When Ru₃Ga₂Sb₂ (space group C2/m) is calculated with GGA-PBE, the mean distance from the Ru site to its first shell of neighbours is 2.680 Å.

When Pd₃Ru₂NiSi₃ (space group Pm) is calculated with GGA-PBEsol, the mean distance from the Ru site to its first shell of neighbours is 2.663 Å.